crystal	space group	system	theory	remark	result
NiCp2 adsorbed on Ni/Si-terminated NiSi(111) precovered with 5.2 CH3 per nm²	-	1.54 nm² cell	rev-vdW-DF2	this method missed its lab check on clean surfaces	adsorption energy (negative if bound) -0.54 eV; change in adsorption energy from the clean surface (positive if weaker) 1.37 eV
Al on Hf's site near the interface of monoclinic HfO2(001) on amorphous SiO2	-	0.6 Å into the monoclinic HfO2 layer from interface 2, 7-fold coordinated by O	TASK	one site in one model; shallow levels aren't counted	stable charge with the Fermi level at the VBM of monoclinic HfO2 0.00 e; stable charge with the Fermi level at the CBM of monoclinic HfO2 -1 e
bare rutile TiO2(110)	-	ordered monolayer of the phosphonic acid C10H6F17O3P (R-PO(OH)2 → RPO3H* + H*, R = 1H,1H,2H,2H-perfluorodecyl, H* on a surface anion)	BEEF-vdW on rev-vdW-DF2 geometries	not checked against measurements; sensitive to the slab's thickness; a small difference, which magnifies errors	reaction energy per added molecule (on going from 2.09 to 2.61 per nm², negative if favourable) -2.4 eV; reaction energy per added molecule (on going from 2.61 to 3.49 per nm², negative if favourable) -1.2 eV
hexagonal tantalum mononitride (TaN)	P-6m2, no. 187	unsupported (10-10) film with a thickness of 3.05 nm, made, [1-210] transport at 300 K, 24 atomic planes, top and bottom surfaces differ, upper one terminated by Ta	RPBE on rescaled r2SCAN geometries	not checked against measurements	ballistic conductance per width 10.5 G₀/nm; ballistic conductance per cross-sectional area 0.264 ×10¹⁵ S/m²; ratio to the bulk's ballistic conductance per area 6.38; ratio to the bulk's conductivity (at the same constant relaxation time) 6.59
amorphous In2O3	-	O atom (neighbours In at 2.14 Å (which has 5 O), In at 2.15 Å (6 O), In at 2.21 Å (5 O), In at 2.38 Å (6 O); 2.42 Å from the defect) at an O vacancy (charge 0; the missing O was bonded to 4 In; nearest metals In at 2.0 Å, In at 2.2 Å, In at 2.5 Å, In at 2.5 Å and In at 3.4 Å)	r2SCAN with half a core hole	such values missed their lab check; a learned potential made the glass; it may ionize in a larger cell	shift of the onset of the O K-edge absorption (relative to the same atom without the defect) -0.98 eV; shift of the centroid of the O K-edge absorption (relative to the same atom without the defect) -0.35 eV
Br-covered Si(001)-2×1	-	neutral Te atom on Si's site, 2.36 nm² cell	RPBE//r2SCAN+rVV10	r2SCAN+rVV10 missed its lab check	segregation energy from the ninth atomic layer to the top atomic layer, with that site's Br gone to the gas as ½ Br2 (negative if favourable) -0.83 eV
amorphous Ga-Zn oxide (Ga:Zn = 1:2)	-	Zn atom (bonded to 5 O; 2.71 Å from the defect) at interstitial H (charge +1; as a hydroxyl; nearest metals Zn at 2.3 Å, Zn at 2.4 Å, Ga at 2.6 Å, Zn at 2.7 Å and Zn at 3.1 Å)	r²SCAN	not checked against measurements; a learned potential made the glass; includes a lasting rearrangement of the glass; without the cell's charged background, about 0.2 eV higher per unit of positive charge; with the core hole its sign may differ	initial-state Zn 1s binding-energy shift (relative to its element's mean in the defect-free film) -0.23 eV; initial-state Zn 1s binding-energy shift (relative to the same atom without the defect) 0.01 eV
cubic boron arsenide (BAs)	F-43m, no. 216	under uniaxial strain perpendicular to (111), in-plane lattice parameters fixed	r²SCAN	-	true tensile stress (at 16.5% tensile strain) 27.3 GPa; true tensile stress (at 18% tensile strain) 25.4 GPa
cubic trinickel silicide (Ni3Si)	Pm-3m, no. 221	Na dopant on a Si site	r²SCAN	not checked against measurements	solution energy (against bulk Na and bulk Si) 4.02 eV
periclase (magnesia)	-	Ge dopant on a Mg site, net magnetization 0 μB (q = +2), 1 μB (q = +1)	r²SCAN	one charge is never the lowest (negative U); this method missed its lab check	transition level above valence band (+2/+1) 3.61 eV; transition level below conduction band (+2/+1) 2.08 eV
diamond cubic Si	Fd-3m	Zn on Si's site next to interstitial C, net spin 0 μB at charge 0 and 1 μB at charge -1, in a metastable form at charge -1	HSE	it has rearranged away from the named sites; the same atoms are lower as another defect; one charge would lose its carrier to a band; from an extrapolated curve; such barriers missed their lab check, and real ones can be far lower	Marcus capture barrier (electron capture at charge 0) 0.06 eV
gas-phase abstraction Rh(EtCp)(chd) + F → Rh(cyclo[C(CHCH3)CHCHCHCH])(chd) + HF	-	chd: 1,3-cyclohexadiene	r2SCAN-D4//ωB97X-D3(BJ)	the same calculation in ωB97M-V missed its lab check on activation energies	activation enthalpy at 298 K (from separated reactants, doublet path) -195.3 kJ/mol
the reaction SiHCl3* → SiCl3* + H* on Si-terminated CoSi2(111) precovered with 4.0 (Cp) per nm²	-	1.49 nm² cell	optB88-vdW//rev-vdW-DF2	the same calculation in rev-vdW-DF2 missed its lab check on clean surfaces' barriers; the layer has a lower arrangement that the search missed; the barrier may be too low, as DFT didn't follow the whole path	activation barrier from the adsorbed reactant 1.52 eV; energy of the transition state relative to the gas-phase reactant 0.92 eV
ordered Hf0.5Zr0.5O2	Pc, no. 7	C-C pair (C_O–C_O), polar orthorhombic phase, Hf and Zr in alternate (001) planes, charge -1, spin 1/2, on the O site with 2 Hf and 2 Zr at a mean 2.19 Å and the O site with 2 Hf and 2 Zr at a mean 2.19 Å, about C1 symmetry, nucleus: Zr with 6 O at 2.04 to 2.76 Å and 2 C at 2.17 to 2.21 Å, 2.21 Å from the atom with the most spin	HSE	this charge is never the stable one	net spin on the atom (in its Voronoi cell) 0.013 electrons; net d spin on the atom (in its PAW sphere) 0.007 electrons
MoN	Pnma	interstitial S, most stable site, S takes a site of N and pushes that atom out, S next to 6 Mo and 7 N, host N displaced off the lattice sites	r²SCAN	-	shortest S-Mo distance 2.33 Å; shortest S-N distance 2.74 Å; distance of S from the nearest ideal N site (a vacated one) 0.03 Å
gas-phase ion-pair formation e⁻ + IrCp(vtms)(CO) → IrCp(vtms)⁻ (rearranged) + CO⁺ + e⁻	-	vtms: vinyltrimethylsilane	ωB97M-V//ωB97X-D3(BJ)	not checked against measurements	thermochemical threshold energy at 0 K 15.39 eV
bond-breaking step CH3CH2I* → CH3CHI* + H* on iodine-precovered iridium (111), 4.8 I nm⁻²	-	slab area 1.03 × 10⁻¹⁴ cm² per cell	rev-vdW-DF2	not checked against measurements; an adsorbed state may be short-lived	reaction energy (each species adsorbed separately) 0.15 eV
wurtzite gallium(III) nitride	P6_3mc, no. 186	vacancy-Mn pair (Va_N–Mn_Ga), charge +3, spin 2, about Cs symmetry, nucleus: Ga with 4 N at 1.92 to 1.98 Å, 2.97 Å from the atom with the most spin, mean of 2 alike	HSE	-	quadrupole coupling eQVzz/h of ⁶⁹Ga 14.9 MHz; field-gradient asymmetry η 0.63; net spin on the atom (in its Voronoi cell) 0.010 electrons; net s spin on the atom (in its PAW sphere) 0.002 electrons; net p spin on the atom (in its PAW sphere) 0.005 electrons; net d spin on the atom (in its PAW sphere) 0.002 electrons
atomic H overlayer on stepped Rh(211)	-	hydrogen coverage 9.9 nm⁻²	rev-vdW-DF2	this method missed its lab check on pure metals	mean adsorption energy per H atom (H taken from gaseous ½ H2, negative if exothermic) -0.52 eV
gas-phase abstraction Rh(MeCp)(chd) + F → Rh(cyclo[CH2CHCHCHCHCH])(MeCp) + HF	-	chd: 1,3-cyclohexadiene	transition-state theory with Eckart tunneling on PW6B95-D3(BJ)//ωB97X-D3(BJ)	not checked against measurements; in ωB97M-V at 300 °C it's limited by collisions, so only an upper bound; overstated, as the saddle lies below the reactants	log10 of the rate constant in cm³ molecule⁻¹ s⁻¹ (100 °C, high-pressure limit) -9.3; log10 of the rate constant in cm³ molecule⁻¹ s⁻¹ (200 °C, high-pressure limit) -9.2; log10 of the rate constant in cm³ molecule⁻¹ s⁻¹ (300 °C, high-pressure limit) -9.2; log10 of the rate constant in cm³ molecule⁻¹ s⁻¹ (400 °C, high-pressure limit) -9.2
NiSi2	Fm-3m	N trapped at a vacancy of Ni, N next to 3 Si, including the vacancy's formation, N taken from NH3 with release of H2, removed Ni referred to the pure element	r²SCAN	not checked against measurements	solution energy (without zero-point energy) 3.81 eV; solution energy (with zero-point energy) 3.40 eV
the reaction RuCl2(CO)3* → RuCl(CO)3* + Cl* on Ru(0001) precovered with 11.8 Si per nm²	-	1.02 nm² cell	harmonic transition-state theory on RPBE//rev-vdW-DF2	the surface itself rearranges; an adsorbed state may be short-lived; it may split as it lands; the layer has a lower arrangement that the search missed; an earlier saddle may be higher; may be too fast, as any rise to the separated fragments isn't counted	log10 of the forward rate constant in s⁻¹ (200 °C) 12.7; log10 of the forward rate constant in s⁻¹ (300 °C) 12.7; log10 of the forward rate constant in s⁻¹ (400 °C) 12.7
alpha-aluminium fluoride	R-3c, no. 167	K interstitial defect, growth conditions chosen to minimise the dopant's formation energy, K chemical potential -1.28 eV referenced to the element	r2SCAN with HSE06 band edges	a lower state may be missing; not checked against measurements	formation energy with Fermi level at valence band top (charge +1) -4.96 eV; formation energy with Fermi level in mid gap 0.30 eV
amorphous In-Ga-Zn oxide (In:Ga:Zn = 1:1:4)	-	O atom (bonded to 1 In, 1 Ga and 1 Zn; 3.13 Å from the defect) at an O vacancy holding one H (charge -1; as H on metal; the missing O was bonded to 1 In, 1 Ga and 2 Zn; nearest metals Ga at 1.9 Å, Zn at 2.1 Å, In at 2.4 Å, Zn at 2.6 Å and In at 3.3 Å)	r²SCAN	not checked against measurements; a learned potential made the glass; it may ionize in a larger cell; metals trap two of the electrons, and in HSE06 such forms are almost never as stable as charge +1; without the cell's charged background, about 0.2 eV higher per unit of positive charge; with the core hole its sign may differ	initial-state O 1s binding-energy shift (relative to its element's mean in the defect-free film) -0.27 eV; initial-state O 1s binding-energy shift (relative to the same atom without the defect) -0.02 eV
a-BN with sp² hybridization	-	reaction B-N + HBr → B-Br + H-N of one molecule with one B-N bond, after reaction at a single typical 1.46 Å bond, target B originally 3-fold coordinated by N, leaving N 3-fold by B at 121° and 129° to the bond	r2SCAN+rVV10	the glass is a bond-switching model; the molecule splits at another bond first; the attacked bond doesn't fully break	distance from the attacked B to the leaving N 1.67 Å; distance from the attacked B to the molecule's Br 2.02 Å; distance from the molecule's Br to the transferred H 3.68 Å; distance from the leaving N to the transferred H 1.03 Å
monoclinic ZrO2	P21/c	La on Zr's site, net spin 2 μB at charge +1 and 1 μB at charge 0	DD-r2SCAN	the same atoms are lower as another defect; from an extrapolated curve; such barriers missed their lab check, and real ones can be far lower	classical capture barrier from the configuration-coordinate curves (electron capture at charge +1) 2.30 eV
Au	Fm-3m	C migration by the interstitial mechanism, under 1 bar each of CH4 and H2, as if the solution stayed dilute and no compound formed	r2SCAN+rVV10 + harmonic transition-state theory on rescaled r2SCAN geometries and vibrations	the same calculation in r2SCAN missed its lab check on diffusivities	log10 of the permeability in atoms/(m s) (100 °C) -48.8; log10 of the permeability in atoms/(m s) (400 °C) -14.5; log10 of the permeability in atoms/(m s) (800 °C) 1.6
first transition state in the aqueous cleavage of the Si-O bond of Si(OH)3-OSi(CH3)3 (a cluster model of a silylated oxide or low-k film) by HF	-	3 further explicit waters, etchant at 1 mol/L, associative path; at this point: Si-F forms and 2 H transfers	B3LYP-D4/C-PCM	-	Si-O distance (bond to the leaving group) 1.641 Å; magnitude of the imaginary frequency 505 cm-1; Si-F distance (forming bond) 1.891 Å; angle between the forming bond and the bond to the leaving group 86 degrees
dimerized Ge(100)-(2×1) with one terminal Ge-H bond per dimer atom	-	etch step (*Ge)2(*GeH)Ge• + NF3(g) → (*Ge)2(*GeH)GeF + NF2(g) (the dangling bond taking F from NF3), simulation box with 1.28 nm² in-plane area	r2SCAN+rVV10	its k-points omit Γ, so the gap may be too wide	highest occupied level of the slab (before the step, relative to vacuum) -4.93 eV; lowest unoccupied level of the slab (before the step, relative to vacuum) -4.18 eV; highest occupied level of the slab (after the step, with any gaseous product gone, relative to vacuum) -5.22 eV
single interstitial Zn atom in a-Si2N2O	-	0 charge state, average over supercells	r²SCAN	a learned potential made the glass	Bader charge of Zn (at the transition state of migration) 0.35 e; net spin moment (at the transition state of migration) 0.0 μB; distance from Zn to its nearest atom (at the transition state of migration) 2.15 Å; strain energy of the glass (at the transition state of migration) 2.95 eV
amorphous In-Ga-Zn oxide (In:Ga:Zn = 1:1:2)	-	O atom (bonded to 1 In and 3 Zn; 3.12 Å from the defect) at an O vacancy holding two H (charge +2; as one H on metal and a hydroxyl; the missing O was bonded to 2 In and 2 Zn; nearest metals Zn at 1.9 Å, In at 2.2 Å, In at 2.5 Å, Zn at 2.6 Å and Ga at 3.3 Å)	r²SCAN	such values missed their lab check; a learned potential made the glass	quadrupole coupling C_Q of ¹⁷O -1.15 MHz; field-gradient asymmetry η 0.35
HfO2 on SiO2/Si(001)	-	O vacancy (charge 0; 1.6 Å into the amorphous HfO2 from the SiO2/HfO2 interface nearest the channel's upper face; nearest its centre are O at 1.4 Å, O at 1.6 Å and Hf at 2.0 Å) in a stack	PBEsol on HSE06 geometries	atoms' shifts narrowly missed their lab check; one small model of the interface; atoms move off their sites; the defect has rebonded away from its first site	initial-state O 1s binding-energy shift caused by the defect (one atom 2.7 Å from the defect's centre) 0.18 eV; initial-state O 1s binding-energy shift caused by the defect (one atom 2.9 Å from the defect's centre) 0.06 eV; initial-state O 1s binding-energy shift caused by the defect (one atom 3.0 Å from the defect's centre) -0.13 eV; initial-state Si 2p binding-energy shift caused by the defect (one atom 3.0 Å from the defect's centre) 0.09 eV; initial-state O 1s binding-energy shift caused by the defect (one atom 3.1 Å from the defect's centre, the lower in value of 2 sorts there) -0.08 eV; initial-state O 1s binding-energy shift caused by the defect (one atom 3.1 Å from the defect's centre, the higher in value of 2 sorts there) 0.22 eV